DFT results

According to DFT-LDA, AlBN$_2$ [P3m1] ((0001) plane strained biaxially by -2.4%) has a strain energy E$_s$ of 18.42 meV atom⁻¹ and an average in-plane stress (tensile positive) of -16.11 GPa. At the MACE-MPA-0 (machine-learned potential) level, a nanosheet of NbS$_2$ (under an in-plane biaxial strain of +6%) shows a strain energy E$_s$ of 67.75 meV atom⁻¹ and an average in-plane stress (tensile positive) of 5.377 N/m.